DFT results

PBE0-D3(BJ) run on the gas-phase reaction ZnCl(SMe) → ZnCl + SMe finished: Zn-S distance to the leaving ligand in the reactant = 2.133 Å, total Wiberg-Mayer bond order to the leaving ligand = 0.63, relaxed force constant of the bond that breaks = 227 N/m, Bader charge on the leaving ligand in the reactant = -0.38 e, electronic dissociation energy to unrelaxed fragments = 323 kJ/mol